DFT results

formula & symmetry & functional & enthalpy of formation [eV atom⁻¹] \\
\hline
Pr5As2O10Cl & C2/m & r2SCAN+rVV10 & -3.07 \\